{"formula": "Cr3Si", "sg": "Pm-3n", "xc": "PBE", "density [g/cm³]": 6.65, "energy above competing phases [meV/atom]": -138, "cohesive energy [eV/atom]": 4.57, "states at Fermi level [per eV per atom]": 0.69, "lab value": "density = 6.52 g/cm³ (A15, pycnometric)"}
{"formula": "KBi3O4F2", "sg": "Cm", "xc": "r2SCAN", "density [g/cm³]": 7.26, "energy above competing phases [meV/atom]": 63, "cohesive energy [eV/atom]": 3.83}